First-principles data

Calculations on Sc2SbSe (P4/mmm) with HSE06 (remark: without LO-TO splitting) yield a highest zone-center phonon frequency of 266 cm⁻¹.
Calculations on SrMgAl$_{4}$ (P6/mmm) (-1% uniaxial strain parallel to [11$\bar{2}$0]) with r²SCAN (remark: doubtful: the k-mesh, or the interpolation on it, may be too coarse; without LO-TO splitting) yield a highest zone-center phonon frequency of 330 cm⁻¹.
With PBEsol, we obtain for Sn$_{3}$Ge$_{2}$Si$_{3}$ (P3m1) (under 1 GPa) (remark: without LO-TO splitting) a highest zone-center phonon frequency of 370 cm⁻¹.
With LDA, we obtain for SnSiS$_{4}$ (I$\bar{4}$) (remark: without LO-TO splitting) a highest zone-center phonon frequency of 529 cm⁻¹.
With r²SCAN, we obtain for Pt$_{4}$Si$_{3}$Ge (Pm) (uniaxial ε_[001] = -3%, ε$_{⊥}$ = 0) (remark: without LO-TO splitting) a highest zone-center phonon frequency of 418 cm⁻¹.
With r²SCAN, we obtain for Cd$_{3}$Zn$_{2}$STe$_{4}$ (Cm) ((010)-plane biaxial strain: -3.6%) (remark: without LO-TO splitting) a highest zone-center phonon frequency of 305 cm⁻¹.
Calculations on MgNaAgSnS$_{4}$ (I$\bar{4}$) (+1.6% uniaxial strain parallel to [001]) with r²SCAN (remark: without LO-TO splitting) yield a highest zone-center phonon frequency of 348 cm⁻¹.
Calculations on Fe$_{2}$CoGe (F$\bar{4}$3m) with PBEsol (remark: without LO-TO splitting) yield a highest zone-center phonon frequency of 266 cm⁻¹.